Calculated properties

diamond cubic Si in Fd3̄m, no. 227, defect pair of substitutional Zn and interstitial Cu, charge +1, spin 1, about C3v symmetry, nucleus: Si with 4 Si at 2.35 to 2.37 Å, 2.35 Å from the atom with the most spin, mean of 6 alike | DD-PBE0 on HSE06 geometries (remark: the ground state is unsure; probably depends on the cell's size; the isotropic part lacks core polarization) | ²⁹Si isotropic hyperfine coupling constant -0.18 MHz | anisotropic HF interaction constant b for ²⁹Si (defined by A∥ = a + 2b) -1.65 MHz